Computed values

DFT (r2SCAN) run on N on O's site with added H near the interface of amorphous HfO2 on amorphous In3GaZn2O8, 6.4 Å into the amorphous In3GaZn2O8 from interface 1 (remark: one site in one model; a metastable level in HSE06; the glass itself may hold the carrier; the passivant doesn't stay bonded at the defect; the same calculation in HSE06 missed its lab check) finished: (+1/0) charge transition level above the a-In3GaZn2O8 VBM = 0.08 eV